At the DFT-r2SCAN level, Sc3AlN2 in P63/mmc shows a r2SCAN pairing gap variation over the Fermi surface, with spin-orbit correction if any of 233 %, an intrinsic London penetration depth from r²SCAN, with any correction for spin-orbit coupling of 61 nm, a ξ_clean (r²SCAN, incl. spin-orbit coupling correction, if any) of 433 nm, a λ × mean-squared phonon energy of 396 meV² and a logarithmic average phonon frequency ω_log in r2SCAN, including any spin-orbit correction of 19.1 meV.
At the DFT-r2SCAN level, alpha-ThSi2-type LaSi2 in I41/amd shows a r2SCAN pairing gap variation over the Fermi surface, with spin-orbit correction if any of 22 %, an intrinsic London penetration depth from r²SCAN, with any correction for spin-orbit coupling of 49 nm, a ξ_clean (r²SCAN, incl. spin-orbit coupling correction, if any) of 323 nm, a λep⟨(ħω)²⟩ in r²SCAN, including any correction for spin–orbit coupling of 367 meV² and a logarithmic average phonon frequency ω_log in r2SCAN, including any spin-orbit correction of 19.9 meV.
At the DFT-r2SCAN level, rhombohedral CaC6 shows a r2SCAN pairing gap variation over the Fermi surface, with spin-orbit correction if any of 62 %, an intrinsic London penetration depth from r²SCAN, with any correction for spin-orbit coupling of 44 nm, a ξ_clean (r²SCAN, incl. spin-orbit coupling correction, if any) of 47 nm, a λep⟨(ħω)²⟩ in r²SCAN, including any correction for spin–orbit coupling of 4554 meV² and a logarithmic average phonon frequency ω_log in r2SCAN, including any spin-orbit correction of 31.8 meV.
According to DFT-r2SCAN, La4S2Br3 in P-3m1 has a r2SCAN pairing gap variation over the Fermi surface, with spin-orbit correction if any of 53 %, an intrinsic London penetration depth from r²SCAN, with any correction for spin-orbit coupling of 80 nm, a ξ_clean (r²SCAN, incl. spin-orbit coupling correction, if any) of 357 nm, a λep⟨(ħω)²⟩ in r²SCAN, including any correction for spin–orbit coupling of 90 meV² and a logarithmic average phonon frequency ω_log in r2SCAN, including any spin-orbit correction of 9.5 meV.
At the DFT-r2SCAN level, TiNb2Cu in P4/nmm shows a r2SCAN pairing gap variation over the Fermi surface, with spin-orbit correction if any of 76 %, an intrinsic London penetration depth from r²SCAN, with any correction for spin-orbit coupling of 55 nm, a ξ_clean (r²SCAN, incl. spin-orbit coupling correction, if any) of 25 nm, a λep⟨(ħω)²⟩ in r²SCAN, including any correction for spin–orbit coupling of 314 meV² and a logarithmic average phonon frequency ω_log in r2SCAN, including any spin-orbit correction of 13.4 meV.
At the DFT-r2SCAN level, YSi3 in I4/mmm, no. 139 shows a r2SCAN pairing gap variation over the Fermi surface, with spin-orbit correction if any of 24 %, an intrinsic London penetration depth from r²SCAN, with any correction for spin-orbit coupling of 60 nm, a ξ_clean (r²SCAN, incl. spin-orbit coupling correction, if any) of 139 nm, a λep⟨(ħω)²⟩ in r²SCAN, including any correction for spin–orbit coupling of 366 meV² and a logarithmic average phonon frequency ω_log in r2SCAN, including any spin-orbit correction of 19.8 meV.
At the DFT-r2SCAN level, beta-Ga (remark: relaxed again into space group Cmcm) shows a r2SCAN pairing gap variation over the Fermi surface, with spin-orbit correction if any of 38 %, an intrinsic London penetration depth from r²SCAN, with any correction for spin-orbit coupling of 26 nm, a ξ_clean (r²SCAN, incl. spin-orbit coupling correction, if any) of 167 nm, a λep⟨(ħω)²⟩ in r²SCAN, including any correction for spin–orbit coupling of 138 meV², a logarithmic average phonon frequency ω_log in r2SCAN, including any spin-orbit correction of 8.4 meV and a depairing critical current density in the clean limit of 87 MA/cm².
At the DFT-r2SCAN level, TiMo2C2 in Cmcm, no. 63 shows a r2SCAN pairing gap variation over the Fermi surface, with spin-orbit correction if any of 41 %, an intrinsic London penetration depth from r²SCAN, with any correction for spin-orbit coupling of 63 nm, a ξ_clean (r²SCAN, incl. spin-orbit coupling correction, if any) of 13 nm, a λep⟨(ħω)²⟩ in r²SCAN, including any correction for spin–orbit coupling of 1027 meV² and a logarithmic average phonon frequency ω_log in r2SCAN, including any spin-orbit correction of 18.6 meV.
According to DFT-r2SCAN, Zr3GeN2 in P63/mmc, no. 194 has a r2SCAN pairing gap variation over the Fermi surface, with spin-orbit correction if any of 47 %, an intrinsic London penetration depth from r²SCAN, with any correction for spin-orbit coupling of 60 nm, a ξ_clean of 167 nm, a λep⟨(ħω)²⟩ in r²SCAN, including any correction for spin–orbit coupling of 601 meV² and a logarithmic average phonon frequency ω_log in r2SCAN, including any spin-orbit correction of 22.1 meV.
According to DFT-r2SCAN, hexagonal close-packed Ti has a r2SCAN pairing gap variation over the Fermi surface, with spin-orbit correction if any of 63 %, an intrinsic London penetration depth from r²SCAN, with any correction for spin-orbit coupling of 63 nm, a ξ_clean (r²SCAN, incl. spin-orbit coupling correction, if any) of 148 nm, a λep⟨(ħω)²⟩ in r²SCAN, including any correction for spin–orbit coupling of 229 meV² and a logarithmic average phonon frequency ω_log of 16.8 meV.
According to DFT-r2SCAN, α-Zr has a r2SCAN pairing gap variation over the Fermi surface, with spin-orbit correction if any of 35 %, an intrinsic London penetration depth from r²SCAN, with any correction for spin-orbit coupling of 60 nm, a ξ_clean of 298 nm, a λep⟨(ħω)²⟩ in r²SCAN, including any correction for spin–orbit coupling of 114 meV² and a logarithmic average phonon frequency ω_log in r2SCAN, including any spin-orbit correction of 12.5 meV.
At the DFT-r2SCAN level, Mo4TcSiB2 in Fmm2, no. 42 shows a r2SCAN pairing gap variation over the Fermi surface, with spin-orbit correction if any of 40 %, an intrinsic London penetration depth from r²SCAN, with any correction for spin-orbit coupling of 66 nm, a ξ_clean (r²SCAN, incl. spin-orbit coupling correction, if any) of 19 nm, a λep⟨(ħω)²⟩ in r²SCAN, including any correction for spin–orbit coupling of 623 meV² and a logarithmic average phonon frequency ω_log in r2SCAN, including any spin-orbit correction of 20.6 meV.